compound	space group	case	theory	remark	result
ZrTaN3	Pnma	V on Zr's site	a hydrogen-like model (on r2SCAN's band mass)	a hydrogen-like estimate	donor ionization energy ΔE_D from the conduction band edge 0.03 eV; deepest defect energy level (above the VBM or below the CBM, whichever is closer) 0.03 eV
tetragonal Sc2O2Te	I4/mmm	-	r²SCAN	-	shear modulus G 45 GPa; Young's modulus E 118 GPa
orthorhombic Ti2HfO6	Pbcn	-	r²SCAN	-	calculated E_g 3.62 eV
tetragonal SnNi2U2	P4/mbm	-	r²SCAN	-	V/N 19.7 Å3/atom
orthorhombic BiSbS3	Pnma	-	r2SCAN+rVV10	-	density 5.72 g/cm³; energy relative to the most stable decomposition products 2 meV per atom; cohesive energy (E_coh) 3.30 eV per atom
hexagonal GaAuBa	P63/mmc	(11-24)-oriented surface	r²SCAN	-	specific surface energy 0.61 J m-2
monoclinic tetraphosphorus heptoxide (P4O7)	P21/c	(1 0 -2)-oriented surface	r2SCAN+rVV10	-	specific surface energy 0.17 J m-2
orthorhombic CuSr2F6	Cmce	-	r2SCAN+rVV10, for its lowest face	-	surface energy 0.61 J m-2; surface IP 7.37 eV
trigonal barium antimonate (BaSb2O6)	P-31m	gap: HSE06, wavelength: 589, thickness: 500	r²SCAN	-	calculated Kane energy at the minimum direct band gap 0.01 eV
orthorhombic ZnMg3Se4	Pmn21	(1 0 0)-oriented surface	r²SCAN	-	specific surface energy 0.47 J m-2
tetragonal Ca3BN3	P4/mmm	-	an optimally tuned hybrid	-	calculated E_g 1.70 eV
Ge4TeSe3	Pmn21	-	G0W0@r2SCAN (with r2SCAN's spin-orbit coupling added)	-	calculated min. direct gap (G0W0, incl. SOC) 0.87 eV; calculated ΔE_g (direct minus fundamental, SOC-corrected G0W0) 0.09 eV
trigonal Ru2SrO6	P-31m	-	r2SCAN (on a learned potential's structures, which DFT didn't relax again where its forces were small, with any size correction from that potential's own relaxations)	here with no correction for the supercell's size	activation energy for oxygen migration by the vacancy mechanism along the most favourable path 0.92 eV
trigonal Ga2AgSc3	P-3m1	neutral Sc vacancy (VSc), scandium-rich environment	r²SCAN	-	E_f 1.76 eV
SrCaCuGe3	Fmmm	-	r2SCAN+rVV10	-	ΔH_f -0.61 eV per atom
monoclinic HgAg2GeTe2S2	C2	As atom occupying a S lattice site (AsS)	r2SCAN+rVV10, against HSE06's band edges	-	donor ionization energy ΔE_D from the conduction band edge 0.62 eV; acceptor ionisation energy (E_A − E_V) 0.56 eV; deepest defect energy level (above the VBM or below the CBM, whichever is closer) 0.30 eV; defect emission peak energy 0.38 eV; classical capture barrier height in the configuration coordinate diagram 0.19 eV